compound  symmetry  case  method  remark  result
MgSnO2  #166  at the lattice parameters of MgZnO2  DFT-PBEsol  -  calculated VBM–CBM gap 0.00 eV
CuInSn  P3m1  -  SevenNet-l3i5 (machine-learned potential)  -  lowest optical-branch frequency at the BZ center (negative for an imaginary mode) 51.86 cm-1
indium monosulfide (InS)  -  freestanding sheet  DFT (LDA)  -  valence band maximum below the vacuum level 6.57 eV
ordered Cd0.5Hg0.5S  #156  -  DFT-r2SCAN  -  volume per atom 25.8 Å³ per atom
InTe  -  sheet  optB88-vdW  without LO-TO splitting  highest Γ-point phonon frequency 194 cm-1
cubic cesium tin iodide  -  biaxially strained by -1.6% in the (111) plane  DFT-PBE  doubtful  strain energy per atom 1.549 meV atom⁻¹
Bi3AsSe3Te3  -  freestanding sheet  WC  -  valence band maximum below the vacuum level 5.43 eV
ScOs2  P63/mmc  +0.5% uniaxial strain along [1-100]  DFT-PBE  -  DOS near EF (about ±0.4 eV) 0.928 states/eV per atom
w-boron nitride  #186  biaxially strained by +3% in the (0001) plane  PET-MAD-S 1.6 (machine-learned potential)  -  strain energy per atom 31.55 meV atom⁻¹; mean in-plane stress σ∥ (positive = tensile) 26.99 GPa
CdCu3O4  #6  +3.6% (001) biaxial strain, out-of-plane dimension fixed  DFT-PBEsol  -  mean NN distance 1.975 Å; d_min(O–first shell) 1.905 Å; longest O–neighbour distance in the first coordination sphere 2.222 Å
Cu2GaInO4  #164  -  DFT-r2SCAN  -  calculated minimum vertical band gap 1.479 eV
WMoS2Se2  #8  -  GFN1-xTB (tight binding)  doubtful: it relaxed to a cell whose proportions differ from the given one's by over 8%  volume per atom 18.1 Å³ per atom
Ge2BiSb3Te8  #21  -  PET-MAD-S 1.6 (machine-learned potential)  -  lowest optical-branch frequency at the BZ center (negative for an imaginary mode) -118.6 cm-1
GaBP2  P3m1  -0.8% biaxial strain in the (0001) plane  DFT-PBEsol  -  strain perpendicular to the (0001) plane 0.212 %
BaHgF4  R-3m  -  PET-MAD-S 1.6 (machine-learned potential)  without LO-TO splitting  highest Γ-point phonon frequency 313 cm-1
ZrMoN2  #123  -  PET-OMat-S (machine-learned potential)  -  C44 46.24 GPa; νH 0.349; longitudinal acoustic velocity (polycrystalline average) 6.990 km s⁻¹; isotropic aggregate VS 3.365 km s⁻¹; θD from elastic constants 504.7 K